Calculated properties

r2SCAN+rVV10 run on orthorhombic ordered SnSe0.5S0.5 (No. 26) finished: average electron effective mass = 0.26 mₑ
r2SCAN+rVV10 run on monoclinic Cs2AgU2S6 (No. 12) finished: Cs 5p orbital occupancy per atom = 6.0, VBM-referenced center of mass of the occupied Cs 5p partial DOS = -9.16 eV, Ag 4d orbital occupancy per atom = 9.9, VBM-referenced center of mass of the occupied Ag 4d partial DOS = -3.56 eV, U 6d orbital occupancy per atom = 2.5, U 5f orbital occupancy per atom = 2.8
r²SCAN run on YIr6Ge3Si (P-6m2) finished: Y-site Vzz = -4.31 ×10²¹ V/m², yttrium electric field gradient (EFG) asymmetry parameter = 0.00, Ge-site Vzz = 7.08 ×10²¹ V/m², germanium electric field gradient (EFG) asymmetry parameter = 0.86, absolute value of the nuclear quadrupole coupling constant of germanium = 33.5 MHz, frequency of the uppermost Ge NQR line = 5.24 MHz
r²SCAN run on Hf2Rh5Sn (Pbam) finished: Sn 5p orbital occupancy per atom = 2.7, centre of gravity of the occupied Sn 5p states with respect to the Fermi energy = -3.98 eV
r²SCAN run on tetragonal Sr2Cu3ZnAl4 (No. 115) finished: CIELAB lightness L* = 84, a* value = 0.00, CIELAB b* = 4, CIE 1976 a,b chroma = 4
r2SCAN+rVV10 run on monoclinic C10H19Br2N3 (No. 4) finished: bulk/shear modulus ratio = 3.02, longitudinal sound velocity = 3.28 km s⁻¹, vt = 1.57 km s⁻¹, average sound velocity = 1.77 km s⁻¹, Debye temperature θD = 244 K, minimal lattice thermal conductivity (k_min) = 0.77 W m-1 K-1
r²SCAN run on Sr2AgZn (P4/mmm) finished: λ at the reflectance dip = 520 nm, reflectance at the dip = 41 %
r²SCAN run on tetragonal BaSr2LaPd (No. 123) finished: G = 11.9 GPa, Young's modulus (Y) = 30.4 GPa, Poisson's ratio ν = 0.28, calculated density = 4.15 g/cc, bulk modulus (K) = 22.7 GPa, universal elastic anisotropy (AU) = 0.59
r²SCAN run on orthorhombic Rh6Ga5Si (No. 71) finished: mean net atomic charge of Rh from Bader analysis = -0.68 e, mean net atomic charge of Ga from Bader analysis = 0.66 e, mean net atomic charge of Si from Bader analysis = 0.79 e
HSE06 run on triclinic C20H14N2 (No. 2) finished: theoretical energy band gap = 3.7 eV
r²SCAN run on UCo2Ge2 (I4/mmm) finished: magnitude of the spin contribution to the uranium magnetic moment in the presence of SOC = 2.09 Bohr magnetons, magnitude of the spin contribution to the cobalt magnetic moment in the presence of SOC = 1.24 Bohr magnetons, spin contribution to the total magnetic moment with SOC = 0.01 μB per formula unit
r²SCAN run on monoclinic Co5Pd (No. 12) finished: closest Co–Co contact distance = 2.45 Å, dNN(Co–Pd) = 2.56 Å